{"formula": "alpha-NbO2", "sg": "I41/a", "case": "Br on O's site, on the 16f site with 3 Nb neighbours at a mean 2.04 Å", "xc": "r2SCAN", "d_NN(Br–Nb) at q = +1 [angstrom]": 2.48, "displacement of Br from the lattice site in charge state +1 [angstrom]": 0.08}